Relaxed structures from a DFT study of the reaction O-H* + GaMe3 → O-GaMe2* + CH4 (first ligand exchange) on amorphous InGaZnO4 with 6.9 OH per nm²

They can include metastable forms, forms that only their symmetry keeps from distorting, and reference structures, such as a clean host or a free molecule. Many lattices were held, and may come from another functional. Learned potentials proposed many of the starting structures, and made any amorphous part.

A slab (2 C, 13 Ga, 19 H, 12 In, 55 O and 12 Zn atoms), relaxed in r2SCAN+rVV10 with the first 49 atoms held:
113
Lattice="10.829 0 0 0.3179 10.7511 0 0 0 27.5" pbc="T T F"
H 6.159 1.301 6.038
H 9.985 6.903 6
O 6.706 1.677 6.732
H 1.831 8.44 6.737
O 10.09 6.826 6.95
O 8.868 9.608 7.05
H 6.772 5.285 7.134
O 2.513 8.651 7.381
H 3.297 10.146 7.561
Zn 3.717 7.121 7.902
Zn 6.086 3.032 8.03
O 6.423 4.947 7.963
O 2.601 5.678 8.016
In 7.698 0.346 8.124
Zn 0.766 6.134 8.088
Ga 9.493 8.29 8.071
O 3.888 10.652 8.162
O 5.386 7.717 8.442
O 4.489 2.702 9.114
O 0.259 7.92 9.051
O 1.716 3.176 9.243
Zn 1.709 9.127 9.236
Ga 4.83 9.322 9.173
O 7.258 2.042 9.269
In 2.622 1.39 9.402
H 9.552 5.044 9.396
O 10.501 5.272 9.447
O 6.345 10.305 9.376
O 8.415 7.617 9.45
In 3.377 4.463 9.578
In 6.727 6.307 9.645
O 9.246 10.389 9.787
O 0.994 0.127 9.881
O 3.435 8.629 10.243
In 5.629 1.426 10.6
O 8.09 4.944 10.619
O 4.987 5.459 10.582
Ga 10.218 0.599 10.681
O 9.913 2.411 10.734
Zn 8.079 2.971 10.749
In 10.23 7.105 10.838
In 7.68 9.351 10.783
In 0.573 3.853 10.89
O 3.678 0.929 11.12
O 2.184 5.177 11.183
Zn 4.381 7.154 11.381
O 6.287 7.765 11.385
O 6.467 2.804 11.964
Zn 2.419 8.977 11.968
O 0.564 8.507 11.887
O 6.576 0.067 11.984
O 1.529 2.304 12.085
O 10.395 5.539 12.214
Zn 5.664 4.572 12.299
Ga 8.671 4.975 12.443
O 9.952 0.343 12.533
O 8.765 8.317 12.459
Ga 2.893 1.196 12.876
O 3.307 7.327 12.916
Ga 7.107 7.546 13.088
Ga 10.281 9.335 13.106
O 8.9 3.282 13.193
O 7.168 5.712 13.225
In 2.298 5.448 13.264
O 3.022 10.112 13.348
In 10.769 2.173 13.451
In 6.541 1.261 13.607
O 4.253 4.617 13.669
O 4.451 1.648 13.896
O 6.004 8.48 14.225
Zn 4.089 8.623 14.179
O 0.964 4.064 14.382
O 1.654 1.39 14.508
Ga 4.712 3.246 14.784
O 1.183 6.657 14.759
O 10.809 9.633 14.859
O 6.592 2.945 15.031
Ga 8.392 3.356 14.998
O 7.444 0.047 15.086
Zn 1.891 10.337 15.219
H 1.75 7.287 15.258
O 9.745 2.139 15.468
O 9.1 4.989 15.461
O 8.416 7.925 15.496
Ga 0.18 5.287 15.606
Ga 7.048 9.183 15.592
O 2.865 8.677 15.743
Zn 9.247 0.33 15.77
In 1.46 2.626 16.164
O 3.614 3.209 16.307
Zn 10.275 8.424 16.27
Ga 8.426 6.369 16.498
H 3.298 8.707 16.605
H 3.703 3.986 16.874
O 1.399 0.7 17.038
O 10.269 6.657 17.037
O 0.853 4.365 17.107
O 6.124 9.022 17.154
O 9.954 10.037 17.392
O 7.009 6.034 17.53
H 0.655 0.451 17.605
H 5.967 9.856 17.607
H 6.54 6.869 17.684
H 2.631 6.721 17.92
H 9.282 9.968 18.078
Ga 0.398 5.648 18.493
C 1.996 6.739 18.812
H 1.722 7.78 19.014
H 9.038 4.471 19.057
C 9.852 4.892 19.653
H 2.588 6.38 19.657
H 10.27 4.093 20.271
H 9.424 5.646 20.318

A slab (2 C, 13 Ga, 19 H, 12 In, 55 O and 12 Zn atoms), relaxed in r2SCAN+rVV10 with the first 49 atoms held:
113
Lattice="10.829 0 0 0.3179 10.7511 0 0 0 27.5" pbc="T T F"
H 6.159 1.301 6.038
H 9.985 6.903 6
O 6.706 1.677 6.732
H 1.831 8.44 6.737
O 10.09 6.826 6.95
O 8.868 9.608 7.05
H 6.772 5.285 7.134
O 2.513 8.651 7.381
H 3.297 10.146 7.561
Zn 3.717 7.121 7.902
Zn 6.086 3.032 8.03
O 6.423 4.947 7.963
O 2.601 5.678 8.016
In 7.698 0.346 8.124
Zn 0.766 6.134 8.088
Ga 9.493 8.29 8.071
O 3.888 10.652 8.162
O 5.386 7.717 8.442
O 4.489 2.702 9.114
O 0.259 7.92 9.051
O 1.716 3.176 9.243
Zn 1.709 9.127 9.236
Ga 4.83 9.322 9.173
O 7.258 2.042 9.269
In 2.622 1.39 9.402
H 9.552 5.044 9.396
O 10.501 5.272 9.447
O 6.345 10.305 9.376
O 8.415 7.617 9.45
In 3.377 4.463 9.578
In 6.727 6.307 9.645
O 9.246 10.389 9.787
O 0.994 0.127 9.881
O 3.435 8.629 10.243
In 5.629 1.426 10.6
O 8.09 4.944 10.619
O 4.987 5.459 10.582
Ga 10.218 0.599 10.681
O 9.913 2.411 10.734
Zn 8.079 2.971 10.749
In 10.23 7.105 10.838
In 7.68 9.351 10.783
In 0.573 3.853 10.89
O 3.678 0.929 11.12
O 2.184 5.177 11.183
Zn 4.381 7.154 11.381
O 6.287 7.765 11.385
O 6.467 2.804 11.964
Zn 2.419 8.977 11.968
O 0.557 8.51 11.892
O 6.576 0.068 11.982
O 1.531 2.307 12.09
O 10.398 5.541 12.213
Zn 5.664 4.569 12.296
Ga 8.675 4.978 12.441
O 9.957 0.341 12.538
O 8.757 8.309 12.492
Ga 2.892 1.194 12.879
O 3.309 7.33 12.914
Ga 7.088 7.535 13.073
Ga 10.28 9.335 13.122
O 8.9 3.287 13.194
O 7.168 5.705 13.221
In 2.307 5.452 13.266
O 3.023 10.113 13.342
In 10.767 2.177 13.453
In 6.554 1.266 13.607
O 4.259 4.618 13.669
O 4.457 1.651 13.896
O 6.005 8.43 14.233
Zn 4.087 8.631 14.189
O 0.973 4.065 14.381
O 1.639 1.373 14.509
Ga 4.72 3.248 14.784
O 1.205 6.656 14.774
O 10.776 9.6 14.892
O 7.466 0.015 15.042
O 6.602 2.951 15.037
Ga 8.399 3.397 15.001
Zn 1.886 10.323 15.239
H 1.757 7.288 15.286
O 9.112 5.054 15.422
O 9.738 2.164 15.477
Ga 0.19 5.296 15.601
Ga 6.926 9.236 15.633
Zn 9.24 0.344 15.756
O 2.885 8.692 15.764
O 8.27 7.983 15.882
In 1.464 2.622 16.159
O 3.617 3.217 16.306
Zn 10.205 8.469 16.376
H 3.441 8.834 16.546
Ga 8.449 6.322 16.636
H 3.682 4.015 16.847
O 5.628 9.503 16.879
O 1.407 0.71 17.049
O 0.855 4.365 17.101
O 10.296 6.663 17.086
H 5.574 10.424 17.152
O 9.987 10.133 17.432
H 0.647 0.462 17.596
O 7.131 5.697 17.672
H 2.535 6.935 17.959
H 9.32 10.103 18.124
H 7.463 5.142 18.385
Ga 0.432 5.626 18.506
C 2.033 6.675 18.897
H 9.328 4.069 19.088
H 1.788 7.605 19.416
H 2.741 6.123 19.519
C 9.869 4.841 19.645
H 9.158 5.596 19.995
H 10.301 4.363 20.528

A slab (2 C, 13 Ga, 19 H, 12 In, 55 O and 12 Zn atoms), relaxed in r2SCAN+rVV10 with the first 49 atoms held:
113
Lattice="10.829 0 0 0.3179 10.7511 0 0 0 27.5" pbc="T T F"
H 6.159 1.301 6.038
H 9.985 6.903 6
O 6.706 1.677 6.732
H 1.832 8.44 6.737
O 10.09 6.826 6.95
O 8.868 9.608 7.05
H 6.772 5.285 7.134
O 2.513 8.651 7.381
H 3.297 10.146 7.561
Zn 3.717 7.121 7.902
Zn 6.086 3.032 8.03
O 6.423 4.947 7.963
O 2.601 5.678 8.016
In 7.698 0.346 8.124
Zn 0.766 6.134 8.088
Ga 9.493 8.29 8.071
O 3.888 10.652 8.162
O 5.386 7.717 8.442
O 4.489 2.702 9.114
O 0.259 7.92 9.051
O 1.716 3.176 9.243
Zn 1.709 9.127 9.236
Ga 4.83 9.322 9.173
O 7.258 2.042 9.269
In 2.622 1.39 9.402
H 9.552 5.044 9.396
O 10.501 5.272 9.447
O 8.415 7.617 9.45
O 6.345 10.305 9.376
In 3.377 4.463 9.578
In 6.727 6.307 9.645
O 9.246 10.39 9.787
O 0.994 0.127 9.881
O 3.435 8.628 10.243
In 5.629 1.426 10.6
O 8.09 4.944 10.619
O 4.987 5.459 10.582
Ga 10.218 0.599 10.681
O 9.913 2.411 10.734
Zn 8.079 2.971 10.749
In 10.23 7.105 10.838
In 7.68 9.351 10.783
In 0.573 3.853 10.89
O 3.678 0.929 11.12
O 2.184 5.177 11.183
Zn 4.381 7.154 11.381
O 6.286 7.765 11.385
O 6.467 2.804 11.964
Zn 2.419 8.978 11.968
O 0.564 8.506 11.889
O 6.575 0.066 11.985
O 1.523 2.302 12.084
O 10.394 5.539 12.213
Zn 5.661 4.571 12.3
Ga 8.668 4.979 12.441
O 9.949 0.341 12.532
O 8.763 8.314 12.461
Ga 2.885 1.195 12.875
O 3.306 7.326 12.915
Ga 7.102 7.548 13.087
Ga 10.28 9.334 13.107
O 8.893 3.285 13.189
O 7.164 5.715 13.223
In 2.292 5.45 13.264
O 3.018 10.111 13.349
In 10.76 2.174 13.449
In 6.53 1.262 13.607
O 4.246 4.613 13.667
O 4.442 1.648 13.897
O 5.998 8.478 14.224
Zn 4.084 8.623 14.18
O 0.951 4.066 14.376
O 1.643 1.388 14.506
Ga 4.699 3.244 14.787
O 1.174 6.659 14.757
O 10.803 9.632 14.862
O 6.579 2.946 15.031
Ga 8.378 3.359 14.992
O 7.434 0.05 15.085
Zn 1.887 10.336 15.221
H 1.74 7.288 15.259
O 9.731 2.141 15.461
O 9.082 4.995 15.455
O 8.403 7.935 15.512
Ga 0.163 5.289 15.599
Ga 7.032 9.189 15.594
O 2.863 8.678 15.746
Zn 9.237 0.331 15.768
In 1.442 2.625 16.161
O 3.594 3.211 16.305
Zn 10.261 8.428 16.277
Ga 8.412 6.372 16.501
H 3.309 8.719 16.601
H 3.682 3.987 16.873
O 1.388 0.701 17.037
O 10.258 6.657 17.037
O 0.828 4.362 17.099
O 6.09 9.038 17.146
O 9.95 10.046 17.394
O 7.001 6.032 17.539
H 0.644 0.449 17.602
H 5.945 9.874 17.599
H 6.524 6.861 17.691
H 2.578 6.786 17.845
H 9.285 9.983 18.087
Ga 0.401 5.65 18.487
C 2.018 6.716 18.783
H 9.017 4.538 19.092
H 1.772 7.731 19.11
H 2.674 6.273 19.537
C 9.869 4.905 19.671
H 10.279 4.069 20.243
H 9.497 5.649 20.379

A slab (2 C, 13 Ga, 19 H, 12 In, 55 O and 12 Zn atoms), relaxed in r2SCAN+rVV10 with the first 49 atoms held:
113
Lattice="10.829 0 0 0.3179 10.7511 0 0 0 27.5" pbc="T T F"
H 6.159 1.301 6.038
H 9.985 6.903 6
O 6.706 1.677 6.732
H 1.832 8.44 6.737
O 10.09 6.826 6.95
O 8.868 9.608 7.05
H 6.772 5.285 7.134
O 2.513 8.651 7.381
H 3.297 10.146 7.561
Zn 3.717 7.121 7.902
Zn 6.086 3.032 8.03
O 6.423 4.947 7.963
O 2.601 5.678 8.016
In 7.698 0.346 8.124
Zn 0.766 6.134 8.088
Ga 9.493 8.29 8.071
O 3.888 10.652 8.162
O 5.386 7.717 8.442
O 4.489 2.702 9.114
O 0.259 7.92 9.051
O 1.716 3.176 9.243
Zn 1.709 9.127 9.236
Ga 4.83 9.322 9.173
O 7.258 2.042 9.269
In 2.622 1.39 9.402
H 9.552 5.044 9.396
O 10.501 5.272 9.447
O 8.415 7.617 9.45
O 6.345 10.305 9.376
In 3.377 4.463 9.578
In 6.727 6.307 9.645
O 9.246 10.39 9.787
O 0.994 0.127 9.881
O 3.435 8.628 10.243
In 5.629 1.426 10.6
O 8.09 4.944 10.619
O 4.987 5.459 10.582
Ga 10.218 0.599 10.681
O 9.913 2.411 10.734
Zn 8.079 2.971 10.749
In 10.23 7.105 10.838
In 7.68 9.351 10.783
In 0.573 3.853 10.89
O 3.678 0.929 11.12
O 2.184 5.177 11.183
Zn 4.381 7.154 11.381
O 6.286 7.765 11.385
O 6.467 2.804 11.964
Zn 2.419 8.978 11.968
O 0.563 8.508 11.887
O 6.576 0.067 11.984
O 1.528 2.304 12.085
O 10.395 5.54 12.214
Zn 5.664 4.572 12.298
Ga 8.671 4.977 12.443
O 9.949 0.343 12.532
O 8.763 8.318 12.463
Ga 2.892 1.197 12.876
O 3.307 7.328 12.915
Ga 7.104 7.546 13.087
Ga 10.282 9.335 13.106
O 8.899 3.286 13.197
O 7.168 5.713 13.224
In 2.297 5.449 13.264
O 3.023 10.113 13.346
In 10.765 2.171 13.45
In 6.543 1.262 13.607
O 4.253 4.618 13.668
O 4.451 1.648 13.896
O 6.004 8.476 14.227
Zn 4.09 8.626 14.177
O 0.961 4.064 14.383
O 1.653 1.389 14.507
Ga 4.712 3.246 14.782
O 1.186 6.652 14.762
O 10.807 9.631 14.86
O 6.591 2.945 15.033
Ga 8.391 3.36 15.004
O 7.441 0.044 15.087
Zn 1.89 10.338 15.221
H 1.75 7.289 15.258
O 9.742 2.138 15.466
O 9.095 4.992 15.476
O 8.409 7.927 15.529
Ga 0.177 5.284 15.61
Ga 7.039 9.184 15.6
O 2.866 8.679 15.739
Zn 9.242 0.329 15.772
In 1.458 2.626 16.163
O 3.612 3.213 16.305
Zn 10.275 8.427 16.277
Ga 8.437 6.37 16.529
H 3.301 8.707 16.599
H 3.701 3.99 16.871
O 1.4 0.7 17.038
O 10.287 6.661 17.046
O 0.837 4.355 17.112
O 6.096 9.035 17.151
O 9.963 10.044 17.396
H 0.654 0.449 17.6
O 7.047 6.028 17.595
H 5.936 9.873 17.594
H 6.56 6.854 17.737
H 2.666 6.723 17.753
H 9.296 9.978 18.087
Ga 0.467 5.678 18.486
C 2.107 6.732 18.695
H 1.882 7.773 18.947
H 9.018 4.821 19.266
H 2.757 6.334 19.478
C 9.982 4.99 19.754
H 10.325 4.04 20.173
H 9.823 5.686 20.581
